Simulation summary

Lu2Zr2O7 in C2/m; DFT-r2SCAN; m_h at 34° to [100] 1.9 mₑ; hole effective mass at 34° from the normal to the ab plane 3.2 mₑ; m_h* along b 6.8 mₑ
Ca2PtInO6 in P2_1/c; DFT-r2SCAN; shear modulus 64.0 GPa; Young's modulus 170 GPa; transverse contraction ratio 0.32; volumetric mass density 6.59 g/cc; bulk modulus (K) 159 GPa; elastic anisotropy (universal index) 0.15